First-principles data

When ZrTiSi2O8 (space group Pmma, No. 51) (2 + 2 superlattice) is calculated with HSE06 hybrid DFT, the calculated band gap is 4.2 eV. When TiNbPt2Si2 (space group Pmc21, No. 26) (1 + 1 superlattice) is calculated with WC, the calculated band gap is 0.0 eV. When CuSbTe2 (space group R-3m, No. 166) is calculated with HSE06 hybrid DFT, the calculated band gap is 0.9 eV. When Sr2AgHgBi2 (space group P3m1, No. 156) (1 + 1 superlattice) is calculated with DFT-LDA, the calculated band gap is 0.0 eV. When Ti5Cr (space group P-62m, No. 189) is calculated with DFT-LDA, the calculated band gap is 0.0 eV. We ran N12-SX on Ta (space group Im-3m, No. 229) and found that its calculated band gap is 0.0 eV. In experiments on it, the band gap is 0 eV (a metal, no gap). When CaCuAuSn2 (space group P2/m, No. 10) (1 + 1 superlattice) is calculated with HSE12s, the calculated band gap is 0.0 eV. When A15 Mo3Al is calculated with DFT (PBEsol), the calculated band gap is 0.0 eV. When it is measured, the band gap is 0 eV (A15, a metal, no gap).